r2SCAN-D4//ωB97X-D3(BJ) gives the gas-phase dissociation SnMe3Br → SnMe2Br + CH3 (remark: not checked against measurements) a ΔE_diss(0 K) of 2.62 eV.
PBE0-D3(BJ)//ωB97X-D3(BJ) predicts that the gas-phase dissociation HMe-amd → CH3NCCH3 + NHMe (parent molecule: N,N'-dimethylacetamidine) (remark: not checked against measurements) has a ΔE_diss(0 K) of 3.82 eV.
ωB97M-V//ωB97X-D3(BJ) gives the gas-phase dissociation CF3CH2CHF2 → CF3CH2 + CHF2 (parent molecule: 1,1,1,3,3-pentafluoropropane) (remark: not checked against measurements) a ΔE_diss(0 K) of 4.07 eV.
PBE0-D3(BJ)//ωB97X-D3(BJ) gives the dissociation of MoOF₄ into MoOF₃ and F in the gas phase (remark: not checked against measurements) a ΔE_diss(0 K) of 4.28 eV.